Calculated properties

r2SCAN gives a neutral Ir vacancy in Ba2IrCu (R3m) (28-atom cell) a density of states within about 0.4 eV of the Fermi energy of 0.657 states/eV per atom. PBEsol predicts that ordered K₀.₂₅Rb₀.₇₅LiTe (No. 107) has a bulk modulus K of 20 GPa. HSE06+D3(BJ) gives a sheet of NbSn2S4Se2 (C2/m) (3 layers) a density of states within about 0.2 eV of the Fermi energy of 0.167 states/eV per atom. r2SCAN predicts that In replacing Mn in tetragonal Sr$_{2}$MnS$_{2}$F$_{2}$ (P$\bar{4}$m2) (sublattice concentration 1/4) has a substitution energy of 1.95 eV.